Computed values

When pyrochlore Sn2La2O7 (+3% [110] uniaxial strain) is calculated with HSEsol, the computed band gap is 4.15 eV. Measurements on unstrained Sn2La2O7 (pyrochlore, Fd-3m) find a band gap of 4.5 eV. We ran DFT (r2SCAN) on C6H22F4N2Sn (P-1, #2) and found that its computed band gap is 5.55 eV. When NiFe3 (Immm, #71) (at 2 GPa) is calculated with DFT (r2SCAN), the computed band gap is 0.00 eV. When C14H16Cl2N2O6 (P-1, #2) (at 0.5 GPa) is calculated with evGW@r²SCAN, the computed band gap is 4.69 eV. When Ru3CoCu6Al2 (Cm) is calculated with DFT (PBEsol), the computed band gap is 0.00 eV. When h-Al2Ti (at 4.5 GPa) is calculated with hybrid DFT (HSE06), the computed band gap is 0.00 eV. We ran SCAN on Ta5Ni (P4/mmm) and found that its computed band gap is 0.00 eV. We ran hybrid DFT (HSE06) on ReNa2RbO4 (I-4, #82) and found that its computed band gap is 3.13 eV. When B4BiAsSb2 (Amm2, #38) (-1.6% isotropic strain within the (001) plane) is calculated with GW (G0W0@HSE06), the computed band gap is 0.91 eV. We ran HISS on Y4Po3Te (Pm-3m, #221) and found that its computed band gap is 0.00 eV. When LiCsTeBr4Cl2 (C2, #5) (at 2 GPa) is calculated with hybrid DFT (HSE06), the computed band gap is 3.25 eV. We ran hybrid DFT (HSE06) on Ni5IrTaTi (Pmm2, #25) (-1.5% biaxial strain in (010), no Poisson relaxation) and found that its computed band gap is 0.00 eV. We ran BLYP on Cd3Au4La (P4/mmm, #123) and found that its computed band gap is 0.00 eV. We ran hybrid DFT (HSE06) on Ga2CdZnBa (Imm2, #44) (using the BaZnInGa2 cell parameters) and found that its computed band gap is 0.00 eV. We ran B1WC on YTeS (Cm, #8) (using the YSeS cell parameters) and found that its computed band gap is 1.78 eV. We ran hybrid DFT (HSE06) on Au2BaP4 (Fddd, #70) (at 6 GPa) and found that its computed band gap is 0.74 eV. We ran DFT (LDA) on Pb2HgBa4 (R-3m, #166) (using the Sr4HgPb2 cell parameters) and found that its computed band gap is 0.23 eV. We ran DFT (r2SCAN) on Ta3TiCr2Pt2 (I4mm) and found that its computed band gap is 0.00 eV. When Ge4Si5C3 (Pm, #6) is calculated with hybrid DFT (HSE06), the computed band gap is 0.00 eV. We ran DD-PBE0 on C6N12O16 (P21/c, #14) (at 2 GPa) and found that its computed band gap is 5.53 eV. We ran TASK on InLaS2 (R-3m, #166) and found that its computed band gap is 2.61 eV. We ran hybrid DFT (HSE06) on PtTiGe (P4/nmm, #129) (+2.25% biaxial strain in (001), no Poisson relaxation) and found that its computed band gap is 0.00 eV. We ran hybrid DFT (HSE06) on YLuAsSb (R3m, #160) and found that its computed band gap is 0.00 eV. We ran rev-vdW-DF2 on VCu2SeO3 (Cm, #8) and found that its computed band gap is 0.00 eV.